DFT (r2SCAN) gives Al16Rh7Hf6 (space group No. 225) a density of 8.10 g/cm³, an energy above competing phases of -25 meV/atom, a cohesive energy of 5.47 eV/atom and a states at Fermi level of 0.55 per eV per atom.